Simulation summary

Compound; Theory; TS Si···Br distance (bond cleavage) [Å]; Magnitude of the imaginary frequency at the transition state in the rigid-slab approximation [cm⁻¹]; net charge on the adsorbate at the saddle point (Bader partitioning) [e]; Zero-point vibrational energy correction to the forward reaction barrier [eV]
elementary step SiBr₂Cl₂* → SiBrCl₂* + Br* on the Si-terminated (210) surface of HfSi (cell with b < c < a); rev-vdW-DF2; 2.36; 74; -0.41; -0.02